cleavage of SiH4* into SiH3* + H* on a NbSi2(10-12) slab terminated by Si and pre-covered by 3.9 N(CH3)2 per nm², A = 1.53 nm² | RPBE//rev-vdW-DF2 (remark: not checked against measurements; the layer rearranges into a higher form than its reference, and a lower one may exist; it may split as it lands) | surface reaction energy ΔE, each adsorbate in its own cell: -0.45 eV